Simulation summary

With HSE06 ΔSCF on r²SCAN geometries, we obtain for Ta_Hf–Oᵢ in ordered Hf₀.₅Zr₀.₅O₂ (Pc) (polar orthorhombic phase, Hf and Zr in alternate (001) planes, charge -1, atom: Ta with 8 O at 1.96 to 2.29 Å, part of the defect) (remark: such values missed their lab check, which had only other elements; the frozen core may make Ta's shifts 10 to 20% too large) a core-level Ta 4f binding-energy shift (relative to Ta on Hf's site at charge +1) of -0.55 eV.
Calculations on a Ta atom (bonded to 1 O at 2.02 Å and 5 N at 2.06 to 2.22 Å; bonded to the added O; 2.3 Å into the electrode from the electrode's outer plane) at interstitial O (3.4 Å into the electrode from the electrode's outer plane) in a stack of m-HfO₂(001) between two TaN(001) contacts with PBEsol ΔSCF on r²SCAN geometries (remark: atoms' shifts narrowly missed their lab check; one small model of the interface; the stack has a lower, rebuilt form; includes a wider rearrangement of the stack) yield a core-level Ta 4f binding-energy shift (relative to the same atom without the defect) of 0.56 eV, an initial-state part of the Ta 4f shift (relative to the same atom without the defect) of 0.56 eV and a final-state (screening) part of the Ta 4f shift (relative to the same atom without the defect) of 0.00 eV.